Formula, Space group, Theory, Remark, Electron effective mass m* [mₑ]
Sr3Be3SbAs2H3, R3, HSE06, -, 0.49
Zr3GeO8, P-43m, LDA, -, 1.95
K4SeTe, #166, LDA, -, 0.28
TiGe3C4, #156, GFN1-xTB (tight binding), -, 2.11
Ge3Si4C7, #160, r2SCAN, -, 0.43
Fr2AgBiBr6, #225, PBEsol, -, 0.28
Mg2ZnN2, #12, r2SCAN, -, 0.21
AlB4N5, #160, GFN1-xTB (tight binding), -, 2.52
Tl2ZrCl4IBr, Cm, PBEsol, doubtful: two programs disagree under PBEsol, 1.53
Na2SrPbI6, #146, r2SCAN+SOC, doubtful, 1.94
Rb2AuAgTe2, #12, mTASK, -, 0.64
Fr2NaGaCl6, #225, r2SCAN+D3(BJ)-ATM, -, 0.47
Sr3PN, Cm, PBEsol, -, 0.23
GaB2N2P, I-4m2, PBEsol, doubtful, 0.40
Cs2PdS2, #71, HSE06, doubtful, 1.30
RbSbTe2, #166, PBEsol, -, 0.13